Simulation summary

compound, case, functional, remark, result
an O vacancy holding one H in amorphous In-Sn oxide (In:Sn = 1:1), mean over sites, HSE06 hybrid DFT, a learned potential made the glass; not checked against measurements, "easiest single-hop barrier for conversion of metal-bound hydrogen to hydroxyl, charge state +1 0.83 eV"
"oxygen interstitial defect in a-Ga-Zn-O, Ga/Zn = 1/5", average over sites, r2SCAN meta-GGA, a learned potential made the glass; not checked against measurements; it may sooner change its charge at some sites; a lower hop is often missed, "lowest single-hop barrier (charge -2, the spare oxide ion moves on) 0.73 eV"
"oxygen interstitial defect in a-Ga-Zn-O, Ga/Zn = 5/1", average over sites, r2SCAN meta-GGA, a learned potential made the glass; not checked against measurements; a lower hop is often missed, "lowest single-hop barrier (charge -2, the spare oxide ion moves on) 1.00 eV"
"O_i defect in amorphous In-Ga-Zn oxide, cation ratio In:Ga:Zn = 1:1:2", average over sites, HSE06 (relaxed in HSE06), a learned potential made the glass; not checked against measurements; it may sooner change its charge at most sites; a lower hop is often missed, "lowest single-hop barrier (charge 0, the O-O bond passes to another pair of O) 1.45 eV"
interstitial O in amorphous In-Zn oxide (In:Zn = 1:2), mean over sites, DD-PBE0, a learned potential made the glass; not checked against measurements; it may sooner change its charge at most sites; a lower hop is often missed, "lowest single-hop barrier (charge 0, the O-O bond passes to another pair of O) 1.49 eV"
interstitial O in amorphous In-Ga-Zn oxide (In:Ga:Zn = 1:4:1), mean over sites, r2SCAN meta-GGA, a learned potential made the glass; not checked against measurements; it may sooner change its charge at some sites; a lower hop is often missed, "lowest single-hop barrier (charge -2, the spare oxide ion moves on) 0.84 eV"
"F_i defect in amorphous In-Ga-Zn oxide, cation ratio In:Ga:Zn = 2:1:2", mean over 4 sites with 1 In + 2 Zn around the defect's anion, HSE06 hybrid DFT, a learned potential made the glass; not checked against measurements; a lower hop is often missed; one hop doesn't show how mobile it is, minimum hopping barrier Eb of F in charge state -1 0.84 eV
an O vacancy holding two H in amorphous In-Ga-Zn oxide (In:Ga:Zn = 3:1:2), mean over sites, DD-PBE0, a learned potential made the glass; not checked against measurements, "lowest elementary-step migration energy of metal-bound H to another metal, charge 0 0.62 eV"
interstitial H in amorphous In-Zn oxide (In:Zn = 2:1), mean over 7 sites with 3 In around the hydroxyl's O, HSE06 hybrid DFT, a learned potential made the glass; not checked against measurements, "Em,min for one proton hop to another O, q = +1 0.72 eV"
interstitial H in amorphous In-Hf oxide (In:Hf = 5:1), mean over sites, HSE06 hybrid DFT, a learned potential made the glass; not checked against measurements; only 7 of 18 sites gave a value; in r2SCAN it would probably ionise first at some sites; a larger cell would probably lower r2SCAN's barrier at some sites, "easiest single-hop barrier for conversion of metal-bound hydrogen to hydroxyl, charge state -1 0.86 eV"
"H_i defect in amorphous In-Sn-Zn oxide, cation ratio In:Sn:Zn = 1:1:1", average over sites, HSE06 hybrid DFT, a learned potential made the glass; not checked against measurements; only 5 of 18 sites gave a value; a larger cell would probably lower r2SCAN's barrier at some sites, "easiest single-hop barrier for conversion of metal-bound hydrogen to hydroxyl, charge state -1 0.62 eV"
oxygen vacancy in amorphous indium–aluminum oxide (In:Al atomic ratio 2:1), "4 In in the first coordination shell of the O site, averaged over 4 sites", HSE06 hybrid DFT, a learned potential made the glass; not checked against measurements, "lowest single-hop vacancy migration barrier, charge +2 0.54 eV"
"Cl_i defect in amorphous In-Ga-Zn oxide, cation ratio In:Ga:Zn = 1:3:2", average over sites, r2SCAN meta-GGA, a learned potential made the glass; not checked against measurements; a lower hop is often missed; one hop doesn't show how mobile it is, minimum hopping barrier Eb of Cl in charge state -1 1.33 eV
"Cl_i defect in amorphous In-Ga-Zn oxide, cation ratio In:Ga:Zn = 4:2:3", average over sites, HISS, a learned potential made the glass; not checked against measurements; a lower hop is often missed; one hop doesn't show how mobile it is, minimum hopping barrier Eb of Cl in charge state -1 1.23 eV
an interstitial N2 molecule in amorphous In-Ga-Zn oxide (In:Ga:Zn = 10:1:1), mean over sites beside voids, HISS, a learned potential made the glass; not checked against measurements; a lower hop is often missed; one hop doesn't show how mobile it is, minimum Ea for one intersite jump of N2 (q = 0) 1.28 eV
H-occupied O vacancy in amorphous In-Sn oxide with In:Sn = 5:1, average over sites, HSE06 (relaxed in HSE06), a learned potential made the glass; not checked against measurements; in r2SCAN it would probably ionise first at some sites, "easiest single-hop barrier for conversion of metal-bound hydrogen to hydroxyl, charge state +1 1.17 eV"
"oxygen interstitial defect in a-In-Zn-O, In/Zn = 5/1", average over sites, r2SCAN meta-GGA, a learned potential made the glass; not checked against measurements; it may sooner change its charge at most sites; a lower hop is often missed, "lowest single-hop barrier (charge -2, the spare oxide ion moves on) 0.85 eV; lowest single-hop barrier (charge 0, the O-O bond passes to another pair of O) 1.08 eV"
"hydrogen interstitial defect in a-In-Sb-O, In/Sb = 5/1", average over sites, HISS, a learned potential made the glass; not checked against measurements; in r2SCAN it would probably ionise first at some sites, "lowest elementary-step migration energy of metal-bound H to another metal, charge -1 0.61 eV"
"oxygen interstitial defect in a-In-Ga-O, In/Ga = 1/5", average over sites, HSE06 hybrid DFT, a learned potential made the glass; not checked against measurements; it may sooner change its charge at most sites; a lower hop is often missed, "lowest single-hop barrier (charge 0, the O-O bond passes to another pair of O) 1.43 eV"
"hydrogen interstitial defect in a-Sn-Zn-O, Sn/Zn = 1/2", average over sites, HSE06 (relaxed in HSE06), a learned potential made the glass; not checked against measurements, "Em,min for one proton hop to another O, q = +1 0.63 eV"